{"compound": "full-Heusler ZrNi2Ga", "system": "(110) surface, 4.3 Å slab", "method": "HSE06", "electron work function [eV]": 3.73}